Simulation summary

Formula	Symmetry	System	Method	Result	measured
RaCuP	P6<sub>3</sub>/mmc, No. 194	-	r2SCAN+rVV10	ρ 7.26 g/cc; atomization energy per atom 3.87 eV atom⁻¹; density of states at the Fermi energy 0.12 per eV per atom	-
CsGaH<sub>2</sub>	Pnma, No. 62	-	HSE06	calculated E<sub>g</sub> (direct) 1.96 eV	-
InP: InP with 1 P, 1 Si, 1 Zn and 1 H added, and 2 In removed, structure cbc7d1	-	-	our DFT code (PBEsol)	E − E<sub>initial</sub> -2.82 eV	-
TlInF<sub>6</sub>	R-3, No. 148	-	r2SCAN+rVV10	ρ 6.23 g/cc; decomposition energy ΔE<sub>d</sub> (compound minus competing phases) 40 meV atom⁻¹; atomization energy per atom 3.70 eV atom⁻¹	-
Ta<sub>3</sub>WB<sub>4</sub>(001)	Amm2, No. 38	-	r2SCAN	dissociation barrier of adsorbed H<sub>2</sub>O (r2SCAN) 0.80 eV; activation barrier E<sub>a</sub> for dissociative adsorption of H<sub>2</sub>O(g) calculated with the r2SCAN functional 0.07 eV; H<sub>2</sub>O dissociated-state energy with the fragments next to each other (r2SCAN meta-GGA) -0.94 eV; non-dissociative H<sub>2</sub>O adsorption energy with the r2SCAN functional -0.73 eV; TS energy for H<sub>2</sub>O bond scission calculated with the r2SCAN meta-GGA 0.07 eV	-
Na<sub>3</sub>AlTe<sub>3</sub>	C2/c, No. 15	-	HSE06	calculated E<sub>g</sub> (direct) 3.00 eV	-
perovskite KTaO<sub>3</sub>	-	-	r2SCAN with spin-orbit coupling	Rashba coupling strength α<sub>R</sub> at the bottom of the conduction band in r2SCAN 0.00 eV Å; valley splitting energy at the top of the valence band with the r2SCAN meta-GGA 0.000 meV	-
LiPt<sub>2</sub>Ga	Fm-3m, No. 225	-	PBE	magnetic moment 0.0 μB per atom	-
BP grown in a hydrogen ambient (10^−1 bar, 1100 °C, anion share 0.6) with Be at a doping level of 10^19 cm⁻³ and given a post-growth anneal at 600 °C	-	-	VASP (PBEsol)	log10 of the hole concentration in cm⁻³ 18.87; compensating charge density (log10 of the value in cm⁻³) 13.54; log₁₀ of the solute saturation concentration in cm⁻³ 19.40; thermodynamic supersaturation -0.168 eV	-
KNa<sub>3</sub>Ba<sub>2</sub>O<sub>4</sub>	Cmme, No. 67	-	r2SCAN	magnetic moment 0.0 μB per atom	-
Cu<sub>2</sub>SiSe<sub>3</sub>	C2, No. 5	-	r2SCAN+rVV10	ΔH<sub>f</sub> -0.3 eV atom⁻¹	-
TlTaO<sub>3</sub>	Fd-3m, No. 227	-	HSE06	calculated E<sub>g</sub> (direct) 1.97 eV	-
RaSrNi<sub>2</sub>Si<sub>2</sub>	Pmc2<sub>1</sub>, No. 26	-	r2SCAN	magnetic moment 0.0 μB per atom	-
Rb2AgSbCl6	P21/c	-	r2SCAN+rVV10	ρ 3.59 g/cc; decomposition energy ΔE<sub>d</sub> (compound minus competing phases) 17 meV atom⁻¹; atomization energy per atom 3.07 eV atom⁻¹	-
tetragonal LaOF	P4/nmm	-	r2SCAN+rVV10	ρ 6.03 g/cc; decomposition energy ΔE<sub>d</sub> (compound minus competing phases) -52 meV atom⁻¹; atomization energy per atom 6.85 eV atom⁻¹	LaOF (CaF2 type, Fm-3m): density 6 g/cm³ (X-ray density from lattice constants, X-ray diffraction)
LaNiCu<sub>4</sub>	P-6m2, No. 187	-	r2SCAN	cell volume per atom 15 Å³ per atom	-
MoIrSi	Pnma, No. 62	-	r2SCAN	ρ 12.35 g/cc; decomposition energy ΔE<sub>d</sub> (compound minus competing phases) -35 meV atom⁻¹; atomization energy per atom 6.37 eV atom⁻¹; density of states at the Fermi energy 0.27 per eV per atom	-
MgAu<sub>9</sub>(11-2)	P2/m, No. 10	-	r2SCAN	E<sub>vac</sub> − E<sub>F</sub> 4.9 eV	-
ZIF(Be) with F at ligand site 2 and N at sites 4 and 5	-	-	our DFT code (PBE-D3)	zero-frequency dielectric constant 1.92; ρ 0.959 g/cc; largest cavity diameter 10.5 Å	-
GaSbO<sub>4</sub>	P-42<sub>1</sub>m, No. 113	-	HSE06	calculated energy band gap 2.6 eV	-
TaNi2	I4/mmm	(001) surface, no spin	PBE	E<sub>vac</sub> − E<sub>F</sub> 5.0 eV	-
ScAu	Pm-3m, No. 221	-	r2SCAN	magnetic moment 0.0 μB per atom	-
Rb<sub>3</sub>Hg<sub>2</sub>Cl<sub>7</sub>	I4/mmm, No. 139	-	r2SCAN+rVV10	ρ 4.13 g/cc; atomization energy per atom 2.68 eV atom⁻¹	-
LaCu(110)	Pm-3m, No. 221	-	r2SCAN	specific surface energy 0.8 J m⁻²	-